We ran HSE on CaLaNi2As2 [P-3m1] and found that its N(E) within ~0.2 eV of E$_{F}$ is 0.228 states/eV per atom.

We ran r²SCAN on In$_{3}$Ga$_{3}$P$_{5}$As [P3m1] and found that its unit-cell parameter a is 4.035 Å, its unit-cell parameter c is 19.90 Å, its crystallographic density D$_{x}$ is 4.636 g/cm^3 and its mean distance to the closest neighbouring atom is 2.437 Å.

We ran SevenNet-0 (machine-learned potential) on HfRu$_{2}$Si$_{2}$ [I4/mmm] and found that its lowest zone-centre optic mode frequency (negative when imaginary) is 25.42 1/cm.

We ran GGA-PBEsol on YZrCu2Ga2 [P-6m2] and found that its c$_{33}$ is 126.8 GPa, its c$_{44}$ is 59.37 GPa, its Voigt-Reuss-Hill Poisson ratio ν$_{VRH}$ is 0.263, its polycrystalline longitudinal sound velocity is 5.101 km/s, its S-wave velocity of the polycrystalline material is 2.894 km/s and its elastic Debye temperature θ$_{D}$ is 369.6 K.